SiO2 over Si3N4, added Na atom (bonded to 6 O at 2.37 to 2.73 Å; 2.9 Å into the amorphous SiO2 from the interface) at interstitial Na (charge +1; 2.9 Å into the amorphous SiO2 from the interface) in a stack / HSE (remark: one small model of the interface) / IAO partial charge on Na in the ground state 0.84 e